[TASK] Cu5Sc (space group P6/mmm, #191): near-Fermi-level density of states (DOS, window half-width ≈ 0.4 eV) = 0.486 states/eV per atom